r²SCAN predicts that a statistically disordered mixed crystal of (CoxRu1−x)2MnSn (x = 0.25) (Fm-3m, No. 225) has an atomic volume of 14.7 Å³ per atom.
r2SCAN+U predicts that the (0 1 0) monoclinic InV2O6 surface (C2, No. 5) (V-terminated, with 2 O beneath and, on the other side, InO2-terminated, with V beneath) has a mean surface energy γ of 1.01 J m-2 and an isotropic part of the mean tensile surface stress of -1.2 N/m.
HSE06 predicts that N substituting for O in orthorhombic Mg3Nb2O8 (Cmce, No. 64) (at (0, 0.0, 0.24), Wyckoff 8f) has a trap level E_t − E_v (+1/0) of 1.30 eV, a donor ionization energy (+1/0) of 4.81 eV, an acceptor ionization energy (0/−1) of 2.23 eV and a trap depth E_c − E_t (0/−1) of 3.88 eV.
r²SCAN gives the (1 0 -1) alpha-GdB3O6 surface (terminated by 2 O, with B beneath) an outward relaxation of surface O atoms relative to the slab center of -0.12 angstrom.